Calculated properties

- Ge2Si2C (space group #44): LDA calculated band gap 0.00 eV
- Ga9Ag3Sr (space group #2), neutral vacant gallium site (5-fold site), 26-atom cell, chemical potentials of the pure elements: PBEsol+D3(BJ) (remark: doubtful: it includes the strain energy of another functional's geometry) formation energy 0.85 eV
- NiCo4Ru4Fe (space group #83): BLYP (remark: doubtful) magnetic moment 0.85 μB per atom
- TiTa (space group P4/mmm), (110) surface, 8.2 Å film: HSE06 calculated band gap 0.00 eV